Calculated properties

a (11-20)-oriented rhombohedral InAl₄P₄As surface (R3m) (4.0-Å-thick slab) was studied in r²SCAN, where its electron affinity equals 3.6 eV. a (100)-oriented tetragonal KMoPO₅Cl surface (P4/nmm) (6.4-Å-thick slab) was studied in r²SCAN, where its electron affinity equals 3.6 eV. Within LDA, a (11-20)-oriented rhombohedral ZnAlAsS surface (R3m) (3.9-Å-thick slab) is found to have an electron affinity of 3.2 eV. a (010)-oriented orthorhombic Mg₂SSe surface (Pmmn) (10.6-Å-thick slab) was studied in LDA, where its electron affinity equals 3.3 eV.